Computed values

At the HSE level, N on O's site next to Zr on Sc's site in cubic Sc2O3 [Ia-3] (in its lowest form at each charge) (remark: not checked against measurements) shows a relaxation volume (charge +1, Fermi level at the valence band top) of 4.1 Å³ and a relaxation volume (charge +1, Fermi level at the conduction band bottom) of 5.4 Å³.